Computed values

OH-terminated α-cristobalite SiO2(101) with 4.9 single Si-OH groups per nm², band of the Si-O stretch of OH bonded to Si (mixed with the motion of the slab's own bonds; the lower in wavenumber of 2 such; one mode per cell) at the reacting site after the step O-SiMe3* + AlMe2(OiPr) → O-AlMe(OiPr)* + SiMe4 (earlier: SiMe3(NMe2) binds at O-H and loses NMe2 as HNMe2), A_cell = 1.6 nm² / r²SCAN+rVV10 (remark: the product may have lower forms) / bond length averaged over the stretching bonds: 1.627 Å / k_∥ (Cartesian, interatomic, along the bond): 26.6 eV/Å² / relative contribution of the named vibration to the band: 77 %
β-phase Si3N4(0001) at coverages of 6.0 NH2 nm⁻² and 6.0 NH nm⁻², reaction N-Ta(NH2)(NMe2)3* + NH3 → N-Ta(NH2)2(NMe2)2* + HNMe2 (co-reactant's ligand exchange; following N-H* + Ta(NMe2)5 → N-Ta(NMe2)4* + HNMe2 and then N-Ta(NMe2)4* + NH3 → N-Ta(NH2)(NMe2)3* + HNMe2; the grafted Ta is bonded to one NH of the surface), lateral cell size 1.50 nm² / HSE06-D3(BJ)//r²SCAN+rVV10 with a ωB97M-V cluster correction (remark: not checked against measurements) / adsorption energy E_ads of the reactant (negative = exothermic): -0.45 eV / ΔE_rxn (separated reactants → separated products): -0.01 eV / pre-desorption reaction energy E_rxn (vs. separated reactants): -0.05 eV / gaseous product desorption energy: 0.04 eV
Cl_i defect in amorphous Ga-Zn oxide, cation ratio Ga:Zn = 1:5, at a site where it rests at charge -1 as a chloride ion, with Cl bonded to Zn at 2.33 Å, Zn at 2.54 Å, Zn at 2.66 Å, Zn at 2.82 Å, Fermi level at the conduction band minimum, against ½Cl2 / r²SCAN (remark: a learned potential made the glass; not checked against measurements; one site in one model; includes a lasting rearrangement of the glass) / E_form, charge state -1: -1.38 eV
bare rutile SnO2(110), ordered monolayer of the phosphonic acid C6H6F9O3P (R-PO(OH)2 → RPO3H* + H*, R = 1H,1H,2H,2H-perfluorohexyl, H* on a surface anion) / BEEF-vdW on rev-vdW-DF2 geometries (remark: not checked against measurements; sensitive to the slab's thickness; a small difference, which magnifies errors; at one density or more, a proton has passed between the heads, so the equation gives their average form; at one density or more, protons moved, so the layer isn't quite the equation's product) / reaction energy per additional molecule as coverage goes from 2.33 to 3.11 nm⁻² (negative if favourable): -1.7 eV
the reaction SiI3OCH(CH3)2* → CH3CH(CH3)O* + SiI3* on Si/Ti-terminated Ti5Si3(0001) / harmonic transition-state theory on r²SCAN+rVV10//rev-vdW-DF2 (remark: the same calculation in rev-vdW-DF2 missed its lab check on barriers; run without spin, with rev-vdW-DF2's change with spin added; the program warned about an electronic state; it probably has a faster way to split; further bonds break past the saddle) / log10 of the backward rate constant in site⁻¹ s⁻¹ at 300 °C and unit coverages: -12.5 / log10 of the reactive uptake coefficient per gas-surface collision at T = 300 °C: 0.0
reaction Ru(EtCp)(dmpd)* → Ru(EtCp)* + dmpd* on Ru(10-15) precovered with 5.9 CO per nm², 1.69 nm² cell, dmpd: 2,4-dimethylpentadienyl / optB88-vdW//rev-vdW-DF2 (remark: the same calculation in rev-vdW-DF2 missed its lab check on clean surfaces' barriers; the barrier may be too high, as the path starts above the reactants' lowest state; the clean surface was searched harder than the layer; only an estimate, as no saddle converged) / transition-state energy relative to that on the clean surface, both referenced to the gas phase: 0.68 eV
SiHCl3 on the bare tantalum (110) surface, molecular adsorption, coverage 0.81 nm⁻² / rev-vdW-DF2 (remark: at best metastable, as a reacted form is lower in r2SCAN+rVV10) / shortest bond from adsorbate Cl to surface Ta: 3.12 Å
ordered Hf0.5Zr0.5O2 (Pc, No. 7), pair made of Y replacing Zr and Ga replacing Hf, polar orthorhombic phase, Hf and Zr in alternate (001) planes, charge -1, spin 1/2, about C1 symmetry, nucleus: Hf with 7 O at 2.03 to 2.28 Å, 4.58 Å from the atom with the most spin / PBEsol on HSE06 geometries (remark: this charge is never the stable one; the isotropic part lacks core polarization) / isotropic hyperfine coupling constant of ¹⁷⁷Hf: 3.29 MHz / dipolar ¹⁷⁷Hf hyperfine coupling constant T (A∥ = a_iso + 2T): 1.40 MHz
hydroxylated m-HfO2(-111) with terminal and bridging OH coverages of 2.3 and 2.3 nm⁻², surface O atom (bonded to H and Hf, and to Ta of the adsorbate; donating an H bond to O; 0.3 Å above the adsorbate-free surface's top heavy atom) beside intact adsorbed TaF5, θ = 0.76 nm⁻² / PBEsol ΔSCF on r²SCAN+rVV10 geometries (remark: its lab check passed, but had no case like this; partly dissociated, with a bond stretched by over 18%; a bond of the surface opens) / O 1s core ionization energy (relative to the vacuum level of the surface with no adsorbate, calibrated using one experimental peak): 536.64 eV / O 1s binding energy shift relative to the substrate peak: 1.29 eV
antipolar orthorhombic (Pbca) HfO2 with La on 3.12% of the cation sites and H on 1.56% of the anion sites, stress-free, one quasi-random Hf31LaO63H cell / r²SCAN+rVV10 / volume per cation site: 33.18 Å3
4H-SiC (P6_3mc, No. 186), pair made of Ti replacing Si and P replacing C, 4H polytype, charge 0, spin 1/2, on the quasi-cubic site of C and the quasi-cubic site of Si, about Cs symmetry, nucleus: P with 3 Si at 2.15 to 2.16 Å and 1 Ti at 2.36 Å, part of the defect, 2.36 Å from the atom with the most spin / HSE06 (remark: not fully relaxed; the isotropic part lacks core polarization) / ³¹P isotropic hyperfine interaction a_iso: -64.6 MHz / ³¹P anisotropic hyperfine coupling constant b (A∥ = a + 2b): 0.81 MHz
a shorted capacitor of wurtzite Al0.86Sc0.14N (0001) between N-ended NbN(111) electrodes, 8 cation planes thick, ordered alloy with zigzag chains of the rarer cation, rock-salt NbN strained to fit the film, single domain / PBEsol with a finer k-mesh on r²SCAN+rVV10 geometries (remark: the same calculation in HSE06 missed its lab check; an electrode reconstructed; an interface reacted) / electron barrier Φ_e at the interface with negative bound polarization charge: 2.71 eV / n-type Schottky barrier with polarisation pointing towards the interface: 2.16 eV / hole Schottky barrier height with polarization pointing away from the interface: 0.42 eV / hole barrier height for polarization directed toward the interface: 0.96 eV